a 3-atom Pt cluster on bare NiAl(110), lowest heaped or upright form / r2SCAN+rVV10 / r_min(Pt-Pt) within the cluster: 2.48 Å / shortest distance to a surface Ni atom: 2.47 Å / overall charge state of the cluster from Bader charge analysis: -2.34 e / Σm_Hirshfeld over the cluster atoms (spin only): 0.6 μ_B / binding energy of the cluster to the surface, relative to the free cluster in the same frozen geometry (positive if bound): 8.28 eV
Pt_3/ML-MoTe₂ (ML = monolayer), lowest-energy flat-lying configuration / r2SCAN+rVV10 / r_min(Pt-Pt) within the cluster: 2.76 Å / shortest distance to a surface Te atom: 2.52 Å / overall charge state of the cluster from Bader charge analysis: -1.13 e / Σm_Hirshfeld over the cluster atoms (spin only): 0.0 μ_B / binding energy of the cluster to the surface, relative to the free cluster in the same frozen geometry (positive if bound): 5.71 eV